DFT results

According to DFT-PBEsol, ZrAgGa<sub>2</sub> (P4/mmm) has a N(E) within ~0.2 eV of E<sub>F</sub> of 0.351 states/eV per atom, a Fermi velocity averaged over the Fermi surface of 6.280 10⁵ m/s, a Voigt–Reuss–Hill shear modulus of 57.54 GPa, an E<sub>Hill</sub> of 148.4 GPa, a C<sub>11</sub> of 175.6 GPa and a C<sub>12</sub> of 87.98 GPa.

According to DFT-HSE06, epsilon-titanium monoxide (+1.5% equibiaxial strain in (0001)) has a N(E) within ~0.2 eV of E<sub>F</sub> of 0.069 states/eV per atom, an E<sub>strained</sub> − E<sub>unstrained</sub> of 7.142 meV per atom and an average in-plane normal stress (+ tensile, − compressive) of 7.217 GPa.

According to DFT (LDA), Au<sub>3</sub>In (P4/mmm) has a N(E) within ~0.2 eV of E<sub>F</sub> of 0.386 states/eV per atom and a Fermi velocity averaged over the Fermi surface of 9.650 10⁵ m/s.

At the DFT-HSE06 level, Zr<sub>4</sub>N<sub>3</sub>O (Cmmm) shows a N(E) within ~0.2 eV of E<sub>F</sub> of 0.297 states/eV per atom.

According to TM, Ca<sub>3</sub>CuAl<sub>3</sub>Sn<sub>2</sub> (P-62m) has a N(E) within ~0.2 eV of E<sub>F</sub> of 0.312 states/eV per atom.

According to DFT (LDA), CaHfNbIr<sub>2</sub> (I-4m2) has a N(E) within ~0.2 eV of E<sub>F</sub> of 0.574 states/eV per atom.

At the r²SCAN+rVV10+SOC level, Pb<sub>4</sub>CGe<sub>3</sub> (P-4m2) shows a N(E) within ~0.2 eV of E<sub>F</sub> of 0.175 states/eV per atom.

At the optB86b-vdW level, niobium tetrafluoride (I4/mmm) (uniaxial [100] strain of +2%) shows a N(E) within ~0.2 eV of E<sub>F</sub> of 0.643 states/eV per atom, an E<sub>strained</sub> − E<sub>unstrained</sub> of 3.598 meV per atom and a σ (uniaxial, tension positive) of 4.995 GPa.

According to OFR2, BaAuInGe<sub>2</sub> (I4mm) has a N(E) within ~0.2 eV of E<sub>F</sub> of 0.363 states/eV per atom.

At the r²SCAN+SOC level, RuMnTe<sub>4</sub> (P2/m) shows a N(E) within ~0.2 eV of E<sub>F</sub> of 0.571 states/eV per atom, a maximum site-projected spin moment of 3.587 μ_B and a maximum magnitude of the site-projected orbital moment of 0.046 μ_B.

According to DFT (LDA), SrPd2P2 (P4/mmm) has a N(E) within ~0.2 eV of E<sub>F</sub> of 0.316 states/eV per atom.

According to AM05, TiAgB (Cmcm) has a N(E) within ~0.2 eV of E<sub>F</sub> of 0.419 states/eV per atom.

At the mBEEF level, LaRu2GeP (I4mm) (+2% biaxial strain in the (001) plane) shows a N(E) within ~0.2 eV of E<sub>F</sub> of 0.392 states/eV per atom, an E<sub>strained</sub> − E<sub>unstrained</sub> of 12.87 meV per atom and an average in-plane normal stress (+ tensile, − compressive) of 5.798 GPa.

At the DFT-HSE06 level, MoCu6Al (P4/mmm) shows a N(E) within ~0.2 eV of E<sub>F</sub> of 0.227 states/eV per atom.

According to DFT-PBEsol, LaZnSn2Si (I4mm) has a N(E) within ~0.2 eV of E<sub>F</sub> of 0.372 states/eV per atom, a C<sub>11</sub> of 105.5 GPa, a C<sub>12</sub> of 51.06 GPa, a C<sub>13</sub> of 44.46 GPa, a C<sub>33</sub> of 120.9 GPa and a C<sub>44</sub> of 16.50 GPa.

At the DFT-r2SCAN level, Ti2Ta3WC3 (P3m1) shows a N(E) within ~0.2 eV of E<sub>F</sub> of 0.597 states/eV per atom.

According to HISS, ScAgGa (P-6m2) (uniaxial [1-100] strain of +0.75%) has a N(E) within ~0.2 eV of E<sub>F</sub> of 0.397 states/eV per atom, a Fermi velocity averaged over the Fermi surface of 6.488 10⁵ m/s, an E<sub>strained</sub> − E<sub>unstrained</sub> of 0.621 meV per atom and a σ (uniaxial, tension positive) of 1.225 GPa.

At the DFT-r2SCAN level, La<sub>6</sub>Al<sub>2</sub>O (Fm-3m) (+1.5% [110] uniaxial strain, lateral dimensions fixed) shows a N(E) within ~0.2 eV of E<sub>F</sub> of 0.917 states/eV per atom, an E<sub>strained</sub> − E<sub>unstrained</sub> of 1.496 meV per atom and a σ (uniaxial, tension positive) of 1.096 GPa.

At the DFT (LDA) level, SnMoSe<sub>4</sub> (Cm) shows a N(E) within ~0.2 eV of E<sub>F</sub> of 0.401 states/eV per atom, a Voigt–Reuss–Hill shear modulus of 21.41 GPa, an E<sub>Hill</sub> of 56.37 GPa and a Voigt-Reuss-Hill Poisson ratio ν<sub>VRH</sub> of 0.317.

According to DFT-HSE06, MAX-phase Mo<sub>2</sub>GaC (uniaxial [1-100] strain of -1%) has a N(E) within ~0.2 eV of E<sub>F</sub> of 0.433 states/eV per atom, an E<sub>strained</sub> − E<sub>unstrained</sub> of 0.812 meV per atom and a σ (uniaxial, tension positive) of -2.554 GPa.

According to DFT (LDA), NiCuIn<sub>4</sub> (I422) (remark: doubtful) has a N(E) within ~0.2 eV of E<sub>F</sub> of 0.456 states/eV per atom.

At the PBEsol+SOC level, CoWN<sub>2</sub> (P6<sub>3</sub>mc) (remark: not the ground state) shows a N(E) within ~0.2 eV of E<sub>F</sub> of 0.846 states/eV per atom, a maximum site-projected spin moment of 2.116 μ_B and a maximum magnitude of the site-projected orbital moment of 0.159 μ_B.

At the r²SCAN+D3(BJ) level, Zr2S2SeTe (P3m1) (+1.5% biaxial strain in the (0001) plane, other dimensions held) shows a N(E) within ~0.2 eV of E<sub>F</sub> of 0.221 states/eV per atom, an E<sub>strained</sub> − E<sub>unstrained</sub> of 4.226 meV per atom and an average in-plane normal stress (+ tensile, − compressive) of 1.874 GPa.

At the WC level, RuIr<sub>3</sub> (I4/mmm) shows a N(E) within ~0.2 eV of E<sub>F</sub> of 0.936 states/eV per atom and a Fermi velocity averaged over the Fermi surface of 6.521 10⁵ m/s.

According to DFT-HSE06, Nb<sub>7</sub>Cu (P4/mmm) has a N(E) within ~0.2 eV of E<sub>F</sub> of 0.728 states/eV per atom.

At the r²SCAN+D3(BJ) level, Zr<sub>2</sub>NbN<sub>3</sub> (Immm) shows a N(E) within ~0.2 eV of E<sub>F</sub> of 0.329 states/eV per atom.

At the LAK level, SrCaN<sub>4</sub> (C2) shows a N(E) within ~0.2 eV of E<sub>F</sub> of 0.435 states/eV per atom.

At the DFT-PBEsol level, WN (Cm) shows a N(E) within ~0.2 eV of E<sub>F</sub> of 0.131 states/eV per atom and a product of resistivity and electron mean free path, averaged over directions of 41.45 10⁻¹⁶ Ω m².

At the HSE12s level, Ti<sub>3</sub>Rh (Fm-3m) (remark: not the ground state; doubtful: the cells may be in different spin or electronic states, so their differences needn't come from the stated change) shows a N(E) within ~0.2 eV of E<sub>F</sub> of 0.253 states/eV per atom.

According to DFT-HSE06, CaFeMnGe<sub>2</sub> (I-4m2) has a N(E) within ~0.2 eV of E<sub>F</sub> of 0.356 states/eV per atom, a spin polarisation in the vicinity of the Fermi level of -20.55 % and a maximum site-projected spin moment of 4.141 μ_B.

At the r²SCAN+rVV10 level, IrCu3Ag2 (P-3m1) shows a N(E) within ~0.2 eV of E<sub>F</sub> of 0.511 states/eV per atom.

According to TPSS, Ti2S3Se (Pm) has a N(E) within ~0.2 eV of E<sub>F</sub> of 0.180 states/eV per atom.